Computed values

IrLaSbO₆ in P312 by MACE-MPA-0 (machine-learned potential) → shear modulus (Hill average) 43.17 GPa, Young's modulus (Hill average) 116.6 GPa, elastic constant C11 206.5 GPa, elastic constant C12 115.7 GPa, elastic constant C13 99.07 GPa, elastic constant C33 150.8 GPa
CuAg4Zn4 in I4/mmm by PBEsol → bulk modulus 118 GPa
SnSc₃N₂ in P6₃/mmc by rMS-RPBEl → volume 15.3 Å³/atom
Ni₂CaSb₂O₄Se₂ in I4/mmm by r2SCAN+rVV10 → volume 16.2 Å³/atom